Computed values

| Formula | Case | Theory | Average Na-N bond distance [Å] | Mean bridged sodium–sodium distance [Å] | min. intermol. H-H dist. [Å] | Closest approach of carbon and hydrogen atoms in different molecules [Å] | min. intermol. C-C dist. [Å] | Closest approach of sodium and carbon atoms in different molecules [Å] |
|---|---|---|---|---|---|---|---|---|
| solid Na3(C7H18NSi)3 (C7H18NSi has SMILES CC(C)(C)[N-][Si](C)(C)C) | molecular crystal, space group P-1, 2 formula units per primitive cell, an ordered model of a disordered crystal | rev-vdW-DF2 | 2.378 | 3.568 | 2.12 | 2.85 | 3.70 | 3.01 |